Relaxed structures from a DFT study of these cases, among others:
- the reaction HCl(g) → HCl(surface, split or whole) on AlN(10-10), with one OH on each top Al and one H on each top N, after adsorbing 1.1 HCl per nm²
- the removal of one surface atom as NH3(g) on AlN(10-10), with one OH on each top Al and one H on each top N, after adsorbing 1.1 HCl per nm²
- the reaction HCl(g) → HCl(surface, split or whole) on AlN(10-10), with one OH on each top Al and one H on each top N, after adsorbing 2.2 HCl per nm²
- the removal of one surface atom as NH3(g) on AlN(10-10), with one OH on each top Al and one H on each top N, after adsorbing 2.2 HCl per nm²
- the reaction HCl(g) → HCl(surface, split or whole) on AlN(10-10), with one OH on each top Al and one H on each top N, after adsorbing 4.3 HCl per nm²
- the removal of one surface atom as AlCl3(g) on AlN(10-10), with one OH on each top Al and one H on each top N, after adsorbing 4.3 HCl per nm²
- the removal of one surface atom as NH3(g) on AlN(10-10), with one OH on each top Al and one H on each top N, after adsorbing 4.3 HCl per nm²
- the reaction HCl(g) → HCl(surface, split or whole) on AlN(10-10), with one OH on each top Al and one H on each top N, after adsorbing 6.5 HCl per nm²

They can include metastable forms and reference structures, such as a clean host or a free molecule. Learned potentials proposed many of the starting structures, and made any amorphous part.

The surface at one coverage (Al48Cl2H26N48O12), relaxed in r2SCAN+rVV10 with the first 66 atoms held:
136
Lattice="10.556 0 0 -4.6852 8.7729 0 0 0 33" pbc="T T F"
H 3.759 1.331 2
H 6.495 2.793 2.001
H -1.322 4.256 2
H 1.415 5.717 2.001
H 4.154 7.18 2
H -3.665 8.642 2.001
O 1.744 0.235 2.521
O 4.482 1.697 2.521
O 7.219 3.159 2.521
O -0.599 4.622 2.521
O 2.139 6.083 2.521
O 4.877 7.546 2.521
H 8.129 1.276 3.295
H 0.311 2.738 3.295
H 3.049 4.2 3.295
H 5.787 5.662 3.295
H -2.032 7.125 3.295
H 0.706 8.587 3.295
Al 1.777 6.558 4.15
Al 1.382 0.71 4.15
N 8.305 0.917 4.241
Al 4.12 2.172 4.15
N 0.487 2.38 4.241
Al 6.857 3.634 4.15
N 3.225 3.842 4.241
Al -0.961 5.096 4.15
N 5.963 5.304 4.241
N -1.856 6.766 4.241
Al 4.515 8.021 4.15
N 0.882 8.228 4.241
Al 6.636 0.75 5.088
N 3.014 0.944 5.072
Al -1.182 2.212 5.088
N 5.751 2.406 5.072
Al 1.556 3.675 5.088
N 8.489 3.868 5.072
Al 4.293 5.137 5.088
N 0.671 5.33 5.072
Al -3.525 6.599 5.088
N 3.409 6.792 5.072
Al -0.787 8.061 5.088
N -4.409 8.254 5.072
Al 0 -0.001 6.861
N 6.924 0.212 6.869
Al 2.738 1.462 6.861
N -0.894 1.675 6.868
Al 5.475 2.924 6.861
N 1.844 3.137 6.868
Al -2.343 4.386 6.861
N 4.582 4.599 6.869
Al 0.395 5.848 6.861
N -3.237 6.061 6.869
Al 3.133 7.31 6.861
N -0.499 7.523 6.869
Al 5.278 0.001 7.768
N 1.645 0.212 7.762
Al 8.015 1.463 7.768
N 4.383 1.675 7.762
Al 0.197 2.925 7.768
N 7.121 3.137 7.762
Al 2.935 4.387 7.768
N -0.697 4.599 7.762
Al 5.673 5.849 7.768
N 2.041 6.061 7.762
Al -2.145 7.311 7.768
N 4.778 7.523 7.762
Al 1.373 0.724 9.544
Al 4.111 2.188 9.548
Al 6.842 3.665 9.546
Al -0.979 5.118 9.542
Al 1.766 6.582 9.54
Al 4.495 8.043 9.547
N 8.281 0.947 9.575
N 0.472 2.4 9.563
N 3.223 3.869 9.567
N 5.952 5.343 9.577
N -1.869 6.792 9.569
N 0.867 8.253 9.566
N 3.021 0.929 10.435
N 5.755 2.414 10.432
Al 1.573 3.65 10.448
N 0.679 5.317 10.396
N 3.401 6.807 10.446
N 6.146 8.254 10.423
Al 6.625 0.727 10.483
Al 9.376 2.205 10.456
N 8.475 3.884 10.451
Al 4.306 5.131 10.478
Al -3.501 6.589 10.498
Al -0.767 8.021 10.489
Al 2.752 1.448 12.207
Al 5.481 2.936 12.205
Al -2.347 4.454 12.242
Al 0.406 5.831 12.17
Al 3.078 7.328 12.235
Al 5.868 8.762 12.188
N 6.875 0.217 12.318
N 9.667 1.645 12.269
N 1.865 3.092 12.251
N 4.614 4.597 12.293
N -3.223 6.115 12.343
N -0.465 7.459 12.275
O -0.621 4.481 12.773
O 2.093 5.917 12.793
O 1.647 0.159 12.886
O 4.448 1.619 12.854
O 7.165 3.096 12.887
O 4.77 7.496 12.867
Al 7.992 1.487 13.102
Al 0.212 2.924 13.134
Al 2.947 4.35 13.175
Al 5.658 5.908 13.211
Al -2.033 7.391 13.402
Al 0.47 8.724 13.387
N -1.077 8.632 14.635
H 3.188 0.753 14.87
N 0.199 2.758 14.949
N 3.155 3.895 14.908
N 8.244 1.421 14.982
N 5.614 5.755 15.022
Cl -1.82 5.835 15.093
Cl 1.696 7.784 15.092
H 9.149 1.902 15.197
H 8.254 0.474 15.351
H 0.925 2.241 15.428
H 3.943 4.326 15.377
H 7.44 1.914 15.458
H 0.04 3.622 15.457
H 2.357 3.947 15.524
H 6.463 5.947 15.537
H 4.846 6.229 15.484
H -0.842 8.183 15.511
H 5.083 2.401 15.817
H 5.983 3.746 15.804
N 5.993 2.763 16.092
H 6.009 2.752 17.106

The surface at one coverage (Al48Cl4H28N48O12), relaxed in r2SCAN+rVV10 with the first 66 atoms held:
140
Lattice="10.556 0 0 -4.6852 8.7729 0 0 0 33" pbc="T T F"
H 3.759 1.331 2
H 6.495 2.793 2.001
H -1.322 4.256 2
H 1.415 5.717 2.001
H 4.154 7.18 2
H -3.665 8.642 2.001
O 1.744 0.235 2.521
O 4.482 1.697 2.521
O 7.219 3.159 2.521
O -0.599 4.622 2.521
O 2.139 6.083 2.521
O 4.877 7.546 2.521
H 8.129 1.276 3.295
H 0.311 2.738 3.295
H 3.049 4.2 3.295
H 5.787 5.662 3.295
H -2.032 7.125 3.295
H 0.706 8.587 3.295
Al 1.777 6.558 4.15
Al 1.382 0.71 4.15
N 8.305 0.917 4.241
Al 4.12 2.172 4.15
N 0.487 2.38 4.241
Al 6.857 3.634 4.15
N 3.225 3.842 4.241
Al -0.961 5.096 4.15
N 5.963 5.304 4.241
N -1.856 6.766 4.241
Al 4.515 8.021 4.15
N 0.882 8.228 4.241
Al 6.636 0.75 5.088
N 3.014 0.944 5.072
Al -1.182 2.212 5.088
N 5.751 2.406 5.072
Al 1.556 3.675 5.088
N 8.489 3.868 5.072
Al 4.293 5.137 5.088
N 0.671 5.33 5.072
Al -3.525 6.599 5.088
N 3.409 6.792 5.072
Al -0.787 8.061 5.088
N -4.409 8.254 5.072
Al 0 -0.001 6.861
N 6.924 0.212 6.869
Al 2.738 1.462 6.861
N -0.894 1.675 6.868
Al 5.475 2.924 6.861
N 1.844 3.137 6.868
Al -2.343 4.386 6.861
N 4.582 4.599 6.869
Al 0.395 5.848 6.861
N -3.237 6.061 6.869
Al 3.133 7.31 6.861
N -0.499 7.523 6.869
Al 5.278 0.001 7.768
N 1.645 0.212 7.762
Al 8.015 1.463 7.768
N 4.383 1.675 7.762
Al 0.197 2.925 7.768
N 7.121 3.137 7.762
Al 2.935 4.387 7.768
N -0.697 4.599 7.762
Al 5.673 5.849 7.768
N 2.041 6.061 7.762
Al -2.145 7.311 7.768
N 4.778 7.523 7.762
N -1.865 6.79 9.549
Al 1.366 0.727 9.559
N 8.285 0.937 9.564
Al 4.105 2.193 9.558
N 0.476 2.405 9.56
Al 6.848 3.651 9.56
N 3.213 3.871 9.56
Al -0.971 5.116 9.557
N 5.949 5.327 9.557
Al 1.763 6.58 9.559
Al 4.505 8.042 9.562
N 0.875 8.252 9.551
Al 9.369 2.204 10.431
N 5.746 2.401 10.445
Al 1.568 3.664 10.437
N -2.06 3.876 10.448
Al 4.302 5.124 10.439
Al -3.511 6.583 10.432
Al -0.782 8.056 10.415
Al 6.633 0.739 10.455
N 3.011 0.945 10.451
N 0.681 5.329 10.467
N 3.408 6.79 10.471
N 6.151 8.245 10.459
N 6.832 0.129 12.245
N -0.81 1.648 12.187
N 1.808 3.059 12.214
N 4.691 4.609 12.207
N 7.295 6.002 12.209
N -0.417 7.537 12.169
Al 2.739 1.396 12.273
Al 5.537 2.895 12.263
Al -2.304 4.352 12.286
Al 0.345 5.821 12.264
Al 3.158 7.318 12.261
Al -4.641 8.733 12.284
H 8.876 1.662 12.728
H -2.798 6.778 12.693
H -1.296 7.554 12.693
H 7.328 0.849 12.78
H 2.36 3.674 12.808
H 3.886 4.484 12.819
N 7.142 3.139 13.025
N 1.657 0.187 13.084
N 4.395 1.667 13.109
Al 0.195 2.887 13.139
N -0.665 4.564 13.143
N 4.808 7.452 13.116
Al 5.736 5.808 13.204
N 1.976 6.175 13.191
Al 0.539 8.761 13.264
H 2.424 5.4 13.7
H 4.2 2.045 14.045
H 7.294 2.797 13.967
H 1.643 6.751 13.99
H 4.611 7.855 14.046
H 1.7 0.131 14.098
O 0.527 8.04 14.797
O 0.117 2.852 14.918
O 6.061 5.49 14.944
Al -0.753 4.536 15.049
Cl 3.393 4.168 15.177
Cl 8.437 0.889 15.292
H -0.383 2.085 15.293
H 5.213 5.125 15.326
O -1.693 6.199 15.393
O 8.331 3.885 15.906
O 0.555 5.426 15.915
H 8.149 2.923 15.988
H 1.467 5.105 16.019
Al -0.235 7.087 15.989
Al 7.446 5.44 16.108
Cl -0.487 7.912 17.891
Cl 6.683 5.876 17.987

The surface at one coverage (Al48Cl4H28N48O12), relaxed in r2SCAN+rVV10 with the first 66 atoms held:
140
Lattice="10.556 0 0 -4.6852 8.7729 0 0 0 33" pbc="T T F"
H 3.759 1.331 2
H 6.495 2.793 2.001
H -1.322 4.256 2
H 1.415 5.717 2.001
H 4.154 7.18 2
H -3.665 8.642 2.001
O 1.744 0.235 2.521
O 4.482 1.697 2.521
O 7.219 3.159 2.521
O -0.599 4.622 2.521
O 2.139 6.083 2.521
O 4.877 7.546 2.521
H 8.129 1.276 3.295
H 0.311 2.738 3.295
H 3.049 4.2 3.295
H 5.787 5.662 3.295
H -2.032 7.125 3.295
H 0.706 8.587 3.295
Al 1.777 6.558 4.15
Al 1.382 0.71 4.15
N 8.305 0.917 4.241
Al 4.12 2.172 4.15
N 0.487 2.38 4.241
Al 6.857 3.634 4.15
N 3.225 3.842 4.241
Al -0.961 5.096 4.15
N 5.963 5.304 4.241
N -1.856 6.766 4.241
Al 4.515 8.021 4.15
N 0.882 8.228 4.241
Al 6.636 0.75 5.088
N 3.014 0.944 5.072
Al -1.182 2.212 5.088
N 5.751 2.406 5.072
Al 1.556 3.675 5.088
N 8.489 3.868 5.072
Al 4.293 5.137 5.088
N 0.671 5.33 5.072
Al -3.525 6.599 5.088
N 3.409 6.792 5.072
Al -0.787 8.061 5.088
N -4.409 8.254 5.072
Al 0 -0.001 6.861
N 6.924 0.212 6.869
Al 2.738 1.462 6.861
N -0.894 1.675 6.868
Al 5.475 2.924 6.861
N 1.844 3.137 6.868
Al -2.343 4.386 6.861
N 4.582 4.599 6.869
Al 0.395 5.848 6.861
N -3.237 6.061 6.869
Al 3.133 7.31 6.861
N -0.499 7.523 6.869
Al 5.278 0.001 7.768
N 1.645 0.212 7.762
Al 8.015 1.463 7.768
N 4.383 1.675 7.762
Al 0.197 2.925 7.768
N 7.121 3.137 7.762
Al 2.935 4.387 7.768
N -0.697 4.599 7.762
Al 5.673 5.849 7.768
N 2.041 6.061 7.762
Al -2.145 7.311 7.768
N 4.778 7.523 7.762
Al 4.113 2.199 9.54
Al 6.846 3.661 9.542
Al -0.989 5.115 9.534
Al 1.76 6.576 9.538
Al 1.37 0.731 9.555
N 8.296 0.939 9.567
N 0.477 2.409 9.569
N 3.221 3.873 9.573
N 5.944 5.333 9.579
N -1.88 6.794 9.571
Al 4.511 8.034 9.562
N 0.867 8.255 9.566
N 3.021 0.966 10.425
N 5.765 2.408 10.423
N 8.49 3.861 10.438
N 0.655 5.32 10.395
N 3.397 6.782 10.425
Al 6.655 0.725 10.461
Al -1.161 2.175 10.47
Al 1.575 3.662 10.467
Al 4.302 5.115 10.502
Al 7.023 6.597 10.485
Al -0.788 8.054 10.458
N -4.408 8.274 10.461
Al 2.765 1.507 12.215
Al 5.482 2.932 12.195
Al 8.182 4.413 12.198
Al 0.369 5.834 12.153
Al 3.117 7.27 12.213
N 6.956 0.178 12.286
N -0.871 1.643 12.299
N 1.852 3.158 12.296
N 4.59 4.564 12.344
N 7.297 6.059 12.296
N -0.48 7.491 12.26
Al -4.648 8.75 12.306
O 1.785 0.141 12.803
O 4.485 1.557 12.783
O 2.019 5.939 12.787
O 4.809 7.398 12.763
O 7.157 3.073 12.862
O -0.683 4.533 12.857
Al 0.187 2.952 13.126
Al 0.602 8.758 13.125
Al 8.015 1.475 13.194
Al -2.136 7.306 13.21
Al 5.634 5.864 13.292
Al 2.965 4.426 13.361
N -1.803 6.634 14.875
N 8.176 1.51 14.991
N 0.081 2.788 15.006
Cl 3.123 2.897 15.015
N 6.383 5.209 14.959
H 7.398 5.5 15.008
Cl 3.555 5.981 15.071
H -0.865 6.3 15.056
H -0.909 2.453 15.192
H 6.269 4.228 15.241
Cl -4.403 8.347 15.193
Cl 0.764 8.493 15.245
H 0.678 2.04 15.361
H 8.515 0.672 15.453
H 7.376 1.866 15.501
H 0.287 3.658 15.536
H -2.057 7.256 15.633
H 5.93 5.758 15.687
H 1.124 6.042 16.221
H 5.399 1.951 16.559
N 0.761 5.177 16.611
N 5.809 2.848 16.804
H 5.025 3.445 17.047
H 1.551 4.746 17.08
H 0.081 5.427 17.319
H 6.362 2.712 17.642

The surface at one coverage (Al48Cl4H28N48O12), relaxed in r2SCAN+rVV10 with the first 66 atoms held:
140
Lattice="10.556 0 0 -4.6852 8.7729 0 0 0 33" pbc="T T F"
H 3.759 1.331 2
H 6.495 2.793 2.001
H -1.322 4.256 2
H 1.415 5.717 2.001
H 4.154 7.18 2
H -3.665 8.642 2.001
O 1.744 0.235 2.521
O 4.482 1.697 2.521
O 7.219 3.159 2.521
O -0.599 4.622 2.521
O 2.139 6.083 2.521
O 4.877 7.546 2.521
H 8.129 1.276 3.295
H 0.311 2.738 3.295
H 3.049 4.2 3.295
H 5.787 5.662 3.295
H -2.032 7.125 3.295
H 0.706 8.587 3.295
Al 1.777 6.558 4.15
Al 1.382 0.71 4.15
N 8.305 0.917 4.241
Al 4.12 2.172 4.15
N 0.487 2.38 4.241
Al 6.857 3.634 4.15
N 3.225 3.842 4.241
Al -0.961 5.096 4.15
N 5.963 5.304 4.241
N -1.856 6.766 4.241
Al 4.515 8.021 4.15
N 0.882 8.228 4.241
Al 6.636 0.75 5.088
N 3.014 0.944 5.072
Al -1.182 2.212 5.088
N 5.751 2.406 5.072
Al 1.556 3.675 5.088
N 8.489 3.868 5.072
Al 4.293 5.137 5.088
N 0.671 5.33 5.072
Al -3.525 6.599 5.088
N 3.409 6.792 5.072
Al -0.787 8.061 5.088
N -4.409 8.254 5.072
Al 0 -0.001 6.861
N 6.924 0.212 6.869
Al 2.738 1.462 6.861
N -0.894 1.675 6.868
Al 5.475 2.924 6.861
N 1.844 3.137 6.868
Al -2.343 4.386 6.861
N 4.582 4.599 6.869
Al 0.395 5.848 6.861
N -3.237 6.061 6.869
Al 3.133 7.31 6.861
N -0.499 7.523 6.869
Al 5.278 0.001 7.768
N 1.645 0.212 7.762
Al 8.015 1.463 7.768
N 4.383 1.675 7.762
Al 0.197 2.925 7.768
N 7.121 3.137 7.762
Al 2.935 4.387 7.768
N -0.697 4.599 7.762
Al 5.673 5.849 7.768
N 2.041 6.061 7.762
Al -2.145 7.311 7.768
N 4.778 7.523 7.762
Al 1.366 0.721 9.541
Al 4.121 2.188 9.546
Al -0.98 5.119 9.539
Al 1.768 6.584 9.541
Al 4.494 8.044 9.549
N 8.278 0.947 9.579
N 0.468 2.398 9.567
Al 6.845 3.661 9.555
N 3.224 3.868 9.566
N 5.953 5.341 9.577
N -1.869 6.792 9.567
N 0.871 8.255 9.57
N 3.021 0.927 10.396
N 5.757 2.417 10.447
Al 1.573 3.652 10.438
N 0.677 5.316 10.389
N 6.137 8.255 10.432
Al 6.622 0.731 10.498
Al 9.371 2.199 10.461
N -2.072 3.886 10.452
Al 4.307 5.123 10.472
Al -3.502 6.595 10.486
N 3.405 6.807 10.451
Al -0.767 8.022 10.491
Al 2.754 1.432 12.157
Al -2.334 4.463 12.244
Al 0.398 5.849 12.158
Al 3.071 7.34 12.24
Al 5.88 8.743 12.218
N 6.877 0.229 12.344
N 9.669 1.63 12.286
Al 5.495 2.901 12.251
N 1.875 3.084 12.25
N 4.612 4.566 12.297
N -3.234 6.114 12.328
N -0.473 7.463 12.277
O 2.092 5.914 12.745
O 1.68 0.157 12.824
O 4.408 1.595 12.808
O -0.598 4.473 12.772
O 7.207 3.096 12.867
O 4.774 7.454 12.881
Al 7.994 1.49 13.145
Al 0.212 2.914 13.074
Al 2.932 4.375 13.148
Al 5.657 5.886 13.132
Al -2.047 7.416 13.432
Al 0.458 8.74 13.432
N -1.052 8.58 14.647
H 3.186 0.67 14.934
N 8.363 1.191 14.988
N 0.41 2.758 14.961
N 2.824 4.226 14.955
N 5.566 5.584 15.017
Cl -1.92 5.758 15.025
Cl 1.703 7.615 15.065
H 9.179 0.573 15.174
H 1.302 3.29 15.163
H 0.545 1.78 15.29
H 5.819 4.614 15.28
H 4.601 5.703 15.325
H 7.551 0.724 15.403
Cl 5.61 2.472 15.512
H -0.338 3.154 15.542
H 3.497 3.678 15.486
H 2.522 5.037 15.485
H 6.135 6.267 15.53
H -0.816 8.115 15.515
H 8.502 2.036 15.567
Cl -4.209 8.483 15.71
H 7.603 3.242 16.946
N 8.616 3.27 17.064
H -1.695 4.245 17.198
H 8.83 2.776 17.923

The surface at one coverage (Al48Cl6H30N48O12), relaxed in r2SCAN+rVV10 with the first 66 atoms held:
144
Lattice="10.556 0 0 -4.6852 8.7729 0 0 0 33" pbc="T T F"
H 3.759 1.331 2
H 6.495 2.793 2.001
H -1.322 4.256 2
H 1.415 5.717 2.001
H 4.154 7.18 2
H -3.665 8.642 2.001
O 1.744 0.235 2.521
O 4.482 1.697 2.521
O 7.219 3.159 2.521
O -0.599 4.622 2.521
O 2.139 6.083 2.521
O 4.877 7.546 2.521
H 8.129 1.276 3.295
H 0.311 2.738 3.295
H 3.049 4.2 3.295
H 5.787 5.662 3.295
H -2.032 7.125 3.295
H 0.706 8.587 3.295
Al 1.777 6.558 4.15
Al 1.382 0.71 4.15
N 8.305 0.917 4.241
Al 4.12 2.172 4.15
N 0.487 2.38 4.241
Al 6.857 3.634 4.15
N 3.225 3.842 4.241
Al -0.961 5.096 4.15
N 5.963 5.304 4.241
N -1.856 6.766 4.241
Al 4.515 8.021 4.15
N 0.882 8.228 4.241
Al 6.636 0.75 5.088
N 3.014 0.944 5.072
Al -1.182 2.212 5.088
N 5.751 2.406 5.072
Al 1.556 3.675 5.088
N 8.489 3.868 5.072
Al 4.293 5.137 5.088
N 0.671 5.33 5.072
Al -3.525 6.599 5.088
N 3.409 6.792 5.072
Al -0.787 8.061 5.088
N -4.409 8.254 5.072
Al 0 -0.001 6.861
N 6.924 0.212 6.869
Al 2.738 1.462 6.861
N -0.894 1.675 6.868
Al 5.475 2.924 6.861
N 1.844 3.137 6.868
Al -2.343 4.386 6.861
N 4.582 4.599 6.869
Al 0.395 5.848 6.861
N -3.237 6.061 6.869
Al 3.133 7.31 6.861
N -0.499 7.523 6.869
Al 5.278 0.001 7.768
N 1.645 0.212 7.762
Al 8.015 1.463 7.768
N 4.383 1.675 7.762
Al 0.197 2.925 7.768
N 7.121 3.137 7.762
Al 2.935 4.387 7.768
N -0.697 4.599 7.762
Al 5.673 5.849 7.768
N 2.041 6.061 7.762
Al -2.145 7.311 7.768
N 4.778 7.523 7.762
Al 1.372 0.731 9.548
Al 1.765 6.58 9.549
Al 4.498 8.037 9.55
N 8.293 0.943 9.555
Al 4.111 2.196 9.555
N 0.475 2.408 9.56
Al 6.839 3.656 9.554
N 3.21 3.866 9.565
Al -0.975 5.116 9.554
N 5.951 5.331 9.564
N -1.866 6.793 9.563
N 0.866 8.253 9.556
N 3.02 0.951 10.449
N 0.678 5.334 10.449
N 3.409 6.781 10.447
N 6.147 8.251 10.431
Al 6.644 0.734 10.45
Al 9.38 2.198 10.45
N 5.752 2.41 10.463
Al 1.564 3.655 10.464
N 8.479 3.87 10.451
Al 4.309 5.11 10.468
Al -3.51 6.579 10.466
Al -0.775 8.043 10.464
Al 0.005 0.03 12.204
N 6.918 0.208 12.218
Al 2.717 1.468 12.234
N -0.876 1.68 12.239
Al -2.345 4.404 12.244
Al 0.372 5.857 12.23
Al 3.118 7.33 12.221
Al 5.484 2.926 12.264
N 1.828 3.123 12.277
N 4.59 4.587 12.263
N -3.218 6.063 12.275
N -0.509 7.509 12.268
O 1.674 0.15 12.875
O -0.664 4.54 12.877
N 4.803 7.523 13.018
N 4.382 1.616 13.083
Al 0.163 2.95 13.148
N 7.17 3.104 13.104
N 2.04 6.018 13.086
Al 8.04 1.416 13.165
Al 2.955 4.361 13.179
Al 5.674 5.857 13.188
Al -2.161 7.341 13.171
Al 0.615 8.737 13.179
H 1.858 6.352 14.042
H 4.624 7.855 13.975
H 4.234 1.927 14.052
H 7.037 3.318 14.119
O 8.163 0.623 14.696
O 1.111 8.341 14.803
O 5.754 5.723 14.886
H 2.04 8.703 14.895
Cl 0.166 2.46 15.203
Cl 3.247 3.758 15.196
Cl -1.797 7.017 15.223
H 6.21 4.987 15.353
H 8.411 0.969 15.567
Cl 6.833 3.341 16.294
H 4.747 5.975 16.277
H 0.863 8.329 16.253
N 4.334 6.066 17.234
H 8.574 3.559 17.336
H 3.358 5.715 17.266
O 0.931 8.291 17.295
H 4.32 7.066 17.526
H 0.967 7.287 17.52
H 1.837 8.662 17.537
H -0.338 3.942 17.724
Cl 1.228 5.443 17.693
Cl 8.488 0.315 17.84
H 4.903 5.508 17.865
H -1.026 2.372 17.968
N -1.177 3.391 17.99
H -1.455 3.656 18.929

The surface at one coverage (Al48Cl6H30N48O12), relaxed in r2SCAN+rVV10 with the first 66 atoms held:
144
Lattice="10.556 0 0 -4.6852 8.7729 0 0 0 33" pbc="T T F"
H 3.759 1.331 2
H 6.495 2.793 2.001
H -1.322 4.256 2
H 1.415 5.717 2.001
H 4.154 7.18 2
H -3.665 8.642 2.001
O 1.744 0.235 2.521
O 4.482 1.697 2.521
O 7.219 3.159 2.521
O -0.599 4.622 2.521
O 2.139 6.083 2.521
O 4.877 7.546 2.521
H 8.129 1.276 3.295
H 0.311 2.738 3.295
H 3.049 4.2 3.295
H 5.787 5.662 3.295
H -2.032 7.125 3.295
H 0.706 8.587 3.295
Al 1.777 6.558 4.15
Al 1.382 0.71 4.15
N 8.305 0.917 4.241
Al 4.12 2.172 4.15
N 0.487 2.38 4.241
Al 6.857 3.634 4.15
N 3.225 3.842 4.241
Al -0.961 5.096 4.15
N 5.963 5.304 4.241
N -1.856 6.766 4.241
Al 4.515 8.021 4.15
N 0.882 8.228 4.241
Al 6.636 0.75 5.088
N 3.014 0.944 5.072
Al -1.182 2.212 5.088
N 5.751 2.406 5.072
Al 1.556 3.675 5.088
N 8.489 3.868 5.072
Al 4.293 5.137 5.088
N 0.671 5.33 5.072
Al -3.525 6.599 5.088
N 3.409 6.792 5.072
Al -0.787 8.061 5.088
N -4.409 8.254 5.072
Al 0 -0.001 6.861
N 6.924 0.212 6.869
Al 2.738 1.462 6.861
N -0.894 1.675 6.868
Al 5.475 2.924 6.861
N 1.844 3.137 6.868
Al -2.343 4.386 6.861
N 4.582 4.599 6.869
Al 0.395 5.848 6.861
N -3.237 6.061 6.869
Al 3.133 7.31 6.861
N -0.499 7.523 6.869
Al 5.278 0.001 7.768
N 1.645 0.212 7.762
Al 8.015 1.463 7.768
N 4.383 1.675 7.762
Al 0.197 2.925 7.768
N 7.121 3.137 7.762
Al 2.935 4.387 7.768
N -0.697 4.599 7.762
Al 5.673 5.849 7.768
N 2.041 6.061 7.762
Al -2.145 7.311 7.768
N 4.778 7.523 7.762
Al 1.358 0.733 9.542
Al 4.098 2.187 9.546
Al -0.969 5.12 9.538
Al 1.769 6.591 9.533
Al 4.504 8.047 9.542
N 8.294 0.946 9.579
N 0.464 2.404 9.574
Al 6.851 3.64 9.555
N 3.203 3.864 9.569
N 5.951 5.323 9.573
N -1.863 6.801 9.573
N 0.876 8.265 9.576
N 2.992 0.948 10.429
N 5.74 2.393 10.426
N -2.047 3.867 10.417
N 0.677 5.348 10.404
N 3.414 6.794 10.414
N -4.41 8.26 10.437
Al 6.658 0.734 10.505
Al 9.384 2.184 10.509
Al 1.546 3.659 10.469
Al 4.298 5.108 10.456
Al -3.512 6.58 10.456
Al -0.769 8.065 10.475
Al 10.522 0.006 12.23
Al 2.682 1.455 12.212
Al 5.476 2.855 12.22
Al -2.287 4.346 12.204
Al 0.427 5.894 12.172
Al 3.148 7.346 12.191
N 6.957 0.213 12.334
N 9.654 1.661 12.349
N 1.818 3.126 12.294
N 4.588 4.518 12.288
N -3.195 5.997 12.274
N -0.471 7.539 12.303
O 7.172 3.054 12.747
O 4.869 7.337 12.735
O 1.675 0.071 12.836
O 4.356 1.546 12.821
O -0.575 4.564 12.802
O 2.127 5.976 12.76
Al 2.913 4.398 13.115
Al 5.691 5.792 13.097
Al -2.14 7.296 13.108
Al 5.344 0.044 13.318
Al 0.136 2.917 13.327
Al 7.987 1.516 13.458
Cl 8.843 0.094 15.014
Cl 6.079 1.681 14.993
Cl -1.609 3.308 15.037
N 2.876 4.576 15.03
N -2.069 6.911 14.979
Cl 1.285 2.062 15.055
Cl 0.914 7.403 15.063
Cl 5.8 5.463 15.212
H -2.264 5.922 15.155
H 3.173 5.504 15.341
H -1.117 7.066 15.332
H 1.913 4.493 15.357
H -2.711 7.444 15.634
H 3.394 3.906 15.659
H -4.512 8.543 16.46
H -0.217 4.646 16.698
H 3.315 7.42 16.789
H 3.981 1.978 16.93
N -3.671 8.208 16.924
N 4.066 2.978 17.068
H 5.059 3.171 17.138
H 1.07 5.465 17.309
H 1.407 0.228 17.415
N 0.143 5.11 17.527
N 3.047 6.736 17.494
H -3.947 7.52 17.615
H 3.632 3.216 17.952
H 2.298 7.178 18.017
H 3.832 6.655 18.131
H 0.268 4.373 18.212
